According to r²SCAN ΔSCF on r²SCAN+rVV10 geometries, an F atom (in C4F4; bonded to C; F-C 1.30 Å) of reacted hexafluorobutadiene (split into C4F4 (on O and Zr) and 2 × F (on Zr)) on clean (-111) face of ZrO2 in the monoclinic phase (adsorbed at an areal density of 0.75/nm²) (remark: its lab check passed, but had no case like this; other products may be lower) has a F 1s core-electron binding energy (CEBE) from the adsorbate-free substrate's vacuum level on a scale anchored to one measured line of 693.32 eV.
At the HSE06+rVV10 on r²SCAN+rVV10 geometries level, one Sn atom on a free-standing 1H-WSe2 sheet with an O impurity on one Se site of the upper surface (remark: not checked against measurements; assumes that the spin changes freely) shows a crossing barrier from the upper face to the lower face, with the landed adatom as initial state of 4.60 eV and a bottom-to-top penetration barrier (E_b) from the as-landed adsorbed state of 4.34 eV.
At the r2SCAN level, an H atom (neighbours Zn at 1.63 Å (which has 3 O), Ga at 1.80 Å (4 O); nearest O at 2.51 and 2.52 Å) at interstitial H (charge -1; as H on metal; nearest metals Zn at 1.6 Å, Ga at 1.8 Å, Zn at 2.8 Å, Zn at 2.9 Å and Ga at 2.9 Å) in amorphous mixed oxide of indium, gallium and zinc in the atomic proportions 1:3:2 (remark: such values missed their lab check, which had only other elements; a learned potential made the glass; usually not the lowest form at this charge) shows an electric quadrupole coupling constant C_Q of the ²H nucleus of 0.066 MHz and an asymmetry parameter of the nuclear quadrupole interaction of 0.32.
According to r²SCAN+rVV10, a surface Ti atom (bonded to 5 N, and to F of the adsorbate; 0.1 Å above the adsorbate-free surface's top heavy atom; one of 2 alike) beside reacted XeF2 (split into Xe (on Ti) and 2 × F (on Ti)) on bare, unpassivated (100) TiN (adsorbed at an areal density of 0.86/nm²) (remark: other products may be lower) has a minimum Ti–N bond length of 2.12 Å, a length of the longest titanium–nitrogen bond of 2.26 Å and a length of the Ti-F bond to the adsorbed species of 1.82 Å.
At the ωB97M-V/SMD//B3LYP-D4 level, the first intermediate in the aqueous cleavage of the Si-N bond of Si(OSiH3)2(NH2)-NHSiH3 (a cluster model of silicon oxynitride) by OH⁻ (3 further explicit waters, etchant at 1 mol/L, associative path; at this point: adduct) shows a WBI of the Si–N bond to the leaving group of 0.74, an IAO-derived charge of the silicon center of 1.76 e and an IAO charge on the leaving N of -1.17 e.
At the r²SCAN-D4/SMD//B3LYP-D4 level, the aqueous cleavage of the Ge-O bond of GeH2(SiH3)-OH (a cluster model of SiGe) by OH⁻ (3 additional explicit H₂O, etchant at 1 mol L⁻¹, associative reaction path) (remark: this method missed its lab check) shows a Gibbs free energy of the reactant complex relative to the separated reactants at 25 °C of 5.5 kJ mol⁻¹, a relative Gibbs energy of TS1 (Ge-O bond forming and H transfer, 25 °C, separated reactants taken as zero) of 32.7 kJ mol⁻¹, a G_rel of the intermediate (adduct, 25 °C, separated reactants as reference) of 28.4 kJ mol⁻¹, a Gibbs free energy ΔG at 25 °C of the second transition state, in which the Ge–O bond breaks and H is transferred, referenced to infinitely separated reactants of 31.8 kJ mol⁻¹ and a G_rel of the product complex (25 °C, reference: infinitely separated reactants) of 8.2 kJ mol⁻¹.
At the LC-ωPBE-D3(BJ)/SMD//B3LYP-D4 level, HF-induced Si–H bond breaking in the SiGe model cluster Si(GeH3)2(SiH3)–H in water (3 additional explicit H₂O, etchant at 1 mol L⁻¹, associative reaction path) (remark: this method missed its lab check) shows a Gibbs free energy of the reactant complex relative to the separated reactants at 25 °C of 24.7 kJ mol⁻¹, a G_rel of the intermediate (adduct, 25 °C, separated reactants as reference) of 91.2 kJ mol⁻¹, a ΔG‡ of TS2 (Si–H scission with H transfer, 25 °C) measured from the separated reactants of 92.2 kJ mol⁻¹ and a G_rel of the product complex (25 °C, reference: infinitely separated reactants) of -21.3 kJ mol⁻¹.
According to r²SCAN-D4//ωB97X-D3(BJ), gaseous Nb(OH) (name: hydroxoniobium) (remark: not checked against measurements) has an ionisation energy (vertical) of 6.96 eV, an adiabatic ionisation potential (AIP) of 6.65 eV, a vertical electron affinity (VEA) of 0.48 eV, an electron affinity (adiabatic) of 0.52 eV and a vertical detachment energy of the anion of 0.53 eV.
At the RPBE-D3//r²SCAN+rVV10 level, NH2 adsorption on chlorinated monoclinic HfO2(-111) bearing 2.3 μ1-Cl and 6.9 μ2-Cl per nm² (0.76 intact molecules per nm²) (remark: not checked against measurements) shows a binding energy to the surface (negative if bound) of -0.65 eV.
According to ωB97M-V//ωB97X-D3(BJ), the gas-phase dissociation VO(OiPr)⁺ → VO + OiPr⁺ (rearranged) (remark: not checked against measurements; unsure, as CCSD(T) disagrees) has an energy of dissociation at 0 K of 2.02 eV.
At the r²SCAN+rVV10//rev-vdW-DF2 level, the reaction Ru(tmm)(CO)3(g) → Ru(s) + 2 C2H2(g) + 3 CO(g) + H2(g) (tmm: trimethylenemethane) (remark: this method missed its lab check, putting depositions too far uphill) shows a reaction energy (electronic) of 7.49 eV, a ΔG at 200 °C with each gas at 1 bar of 3.42 eV, a ΔG at 300 °C with each gas at 1 bar of 2.68 eV and a ΔG at 400 °C with each gas at 1 bar of 1.94 eV.
According to r²SCAN+rVV10 with HSE06 band edges + a hydrogenic model with r²SCAN's band mass, Hf on In's site in In3AlAs4 in P-43m (an ordered alloy) (remark: spin-orbit coupling matters here, and is left out; less sure for a partly filled d or f shell; this method missed its lab check) has a (+/0) level relative to the valence band maximum of 1.03 eV and a (+/0) level's depth below the conduction band minimum of 0.00 eV.